We ran r²SCAN on Cu2CaGeTe4 [I-42m] (remark: doubtful) and found that its directionally averaged hole effective mass (harmonic mean) is 0.480 m_0. We ran mBEEF on Al3BNP3 [Cm] and found that its directionally averaged hole effective mass (harmonic mean) is 0.378 m_0 and its 50th-percentile optical transition energy is 5.545 eV. We ran DFT-LDA on MoSe2 [P-6m2] (external pressure of 2 GPa) and found that its directionally averaged hole effective mass (harmonic mean) is 1.062 m_0. Measurements on MoSe2 (phase not stated) find a hole mass of 0.75 m_e (monolayer, spin-resolved, heavier of two spin-split valence bands). We ran TASK on TiO2 [Ama2] (fixed GeO2 cell) and found that its directionally averaged hole effective mass (harmonic mean) is 2.555 m_0. When unstrained TiO2 (anatase, I41/amd) is measured, the hole mass is 0.8 m_e. When MnInAsSe [R3m] is calculated with TASK (remark: not the ground state), the directionally averaged hole effective mass (harmonic mean) is 0.183 m_0 and the largest atomic spin magnetic moment is 4.548 μB. We ran SCAN on SrGeH6 [Fm-3m] (remark: doubtful) and found that its directionally averaged hole effective mass (harmonic mean) is 0.906 m_0. When C2H9N11O8 [C2/c] is calculated with rVV10 (remark: doubtful: two programs disagree under rVV10), the directionally averaged hole effective mass (harmonic mean) is 6.344 m_0. When CoI3 [C2/m] (uniaxial strain ε = +0.8% along [010]) is calculated with r²SCAN+rVV10 (remark: doubtful), the directionally averaged hole effective mass (harmonic mean) is 1.315 m_0. We ran rMGGAC on rocksalt SrO [Fm-3m] and found that its directionally averaged hole effective mass (harmonic mean) is 0.937 m_0. When Cd7STe6 [I-4m2] is calculated with r²SCAN, the directionally averaged hole effective mass (harmonic mean) is 0.228 m_0. We ran vdW-DF2 on Ba2CdF6 [I4/mmm] and found that its directionally averaged hole effective mass (harmonic mean) is 4.164 m_0. We ran HSE on double perovskite Sr2AlNbO6 (+3% equibiaxial strain in (001), other strain components zero) (remark: doubtful) and found that its directionally averaged hole effective mass (harmonic mean) is 1.179 m_0. When RbKCu4Cl4I2 [Pm] (+4.5% (100) biaxial strain) is calculated with GGA-PBEsol (remark: doubtful), the directionally averaged hole effective mass (harmonic mean) is 4.984 m_0. We ran r²SCAN+rVV10 on PbS [P6_3mc] and found that its directionally averaged hole effective mass (harmonic mean) is 0.400 m_0. In experiments on PbS (Fm-3m), the hole mass is 0.1 m_e (approximate). We ran r²SCAN on Hf2FePdP2 [P-4m2] and found that its directionally averaged hole effective mass (harmonic mean) is 0.821 m_0, its GH is 65.79 GPa, its Young's modulus (Voigt–Reuss–Hill average) is 174.4 GPa, its elastic tensor component C11 is 269.6 GPa and its elastic tensor component C12 is 115.0 GPa. When C10H24Cu2N4O8 [P-1] (external pressure of 1 GPa) is calculated with rVV10 (remark: not the ground state; doubtful: two programs disagree under rVV10), the directionally averaged hole effective mass (harmonic mean) is 3.515 m_0 and the largest atomic spin magnetic moment is 0.000 μB.